{"compound": "monoclinic HfO2", "space_group": "P21/c", "system": "S on O's site next to Ta on Hf's site, charge 0, spin 1/2, on the O site with 3 Hf at a mean 2.08 Å, about C1 symmetry, nucleus: Hf with 6 O at 2.04 to 2.34 Å and 1 S at 2.38 Å, 4.43 Å from the atom with the most spin", "method": "r2SCAN on HSE06 geometries", "remark": "hardly checked against measurements for such a metal; the isotropic part lacks core polarization", "A_iso(¹⁷⁷Hf) [MHz]": 21.4, "dipolar ¹⁷⁷Hf hyperfine coupling constant T (A∥ = a_iso + 2T) [MHz]": 1.06}
{"compound": "w-AlN", "system": "Ca substituting for Al paired with Hf substituting for Al (Ca_Al–Hf_Al), charge +1, spin 1/2, about C1 symmetry, nucleus: Hf with 4 N at 1.98 to 2.05 Å, part of the defect, 4.74 Å from the atom with the most spin", "method": "HSE06", "remark": "the isotropic part lacks core polarization", "A_iso(¹⁷⁷Hf) [MHz]": -0.05, "dipolar ¹⁷⁷Hf hyperfine coupling constant T (A∥ = a_iso + 2T) [MHz]": 0.03}
{"compound": "α-Al2O3", "system": "Hf substituting for Al paired with an O vacancy (Hf_Al–V_O), charge 0, spin 1/2, about C1 symmetry, nucleus: Hf with 5 O at 2.02 to 2.34 Å, part of the defect and with the most spin", "method": "HSE06", "remark": "hardly checked against measurements for such a metal; the orbital term is left out, and may be large; the isotropic part lacks core polarization", "A_iso(¹⁷⁷Hf) [MHz]": 8.40, "dipolar ¹⁷⁷Hf hyperfine coupling constant T (A∥ = a_iso + 2T) [MHz]": -18.9}
{"compound": "HfO4Zr", "space_group": "Pc, No. 7", "system": "Ga substituting for Hf paired with Y substituting for Zr (Ga_Hf–Y_Zr), polar orthorhombic phase, Hf and Zr in alternate (001) planes, charge -1, spin 1/2, about C1 symmetry, nucleus: Hf with 7 O at 2.03 to 2.29 Å, 2.29 Å from the atom with the most spin", "method": "HSE06", "remark": "this charge is never the stable one; the isotropic part lacks core polarization", "A_iso(¹⁷⁷Hf) [MHz]": -15.2, "dipolar ¹⁷⁷Hf hyperfine coupling constant T (A∥ = a_iso + 2T) [MHz]": -0.55}
{"compound": "HfO4Si", "space_group": "I4_1/amd, No. 141", "system": "Al substituting for Si paired with Ti substituting for Hf (Al_Si–Ti_Hf), charge +2, spin 3/2, about C1 symmetry, nucleus: Hf with 8 O at 2.05 to 2.31 Å, 4.05 Å from the atom with the most spin", "method": "PBEsol on HSE06 geometries", "remark": "hardly checked against measurements for such a metal; the isotropic part lacks core polarization", "A_iso(¹⁷⁷Hf) [MHz]": -4.63, "dipolar ¹⁷⁷Hf hyperfine coupling constant T (A∥ = a_iso + 2T) [MHz]": 0.11}
{"compound": "monoclinic ZrO2", "space_group": "P21/c", "system": "Hf on Zr's site next to interstitial O, charge -1, spin 1/2, about C1 symmetry, nucleus: Hf with 7 O at 2.05 to 2.26 Å, part of the defect, 3.23 Å from the atom with the most spin", "method": "r2SCAN on HSE06 geometries", "remark": "this charge is never the stable one; the isotropic part lacks core polarization", "A_iso(¹⁷⁷Hf) [MHz]": -11.1, "dipolar ¹⁷⁷Hf hyperfine coupling constant T (A∥ = a_iso + 2T) [MHz]": -0.38}
{"compound": "A-La2O3", "system": "Hf substituting for La paired with an O vacancy (Hf_La–V_O), charge 0, spin 1/2, on the O site with 4 La at a mean 2.39 Å, about Cs symmetry, nucleus: Hf with 4 O at 2.04 to 2.19 Å, part of the defect, 3.49 Å from the atom with the most spin", "method": "PBEsol on HSE06 geometries", "remark": "hardly checked against measurements for such a metal; this charge is never the stable one; the isotropic part lacks core polarization", "A_iso(¹⁷⁷Hf) [MHz]": -49.1, "dipolar ¹⁷⁷Hf hyperfine coupling constant T (A∥ = a_iso + 2T) [MHz]": 2.67}
{"compound": "cubic O3Y2", "system": "Hf substituting for Y paired with Hf substituting for Y (Hf_Y–Hf_Y), charge -1, spin 1/2, on the Y site with 6 O at a mean 2.28 Å and the Y site with 6 O at a mean 2.28 Å, about C1 symmetry, nucleus: Hf with 6 O at 2.01 to 2.20 Å, part of the defect, 3.45 Å from the atom with the most spin", "method": "DD-PBE0 on HSE06 geometries", "remark": "hardly checked against measurements for such a metal; the isotropic part lacks core polarization", "A_iso(¹⁷⁷Hf) [MHz]": 2.94, "dipolar ¹⁷⁷Hf hyperfine coupling constant T (A∥ = a_iso + 2T) [MHz]": 0.14}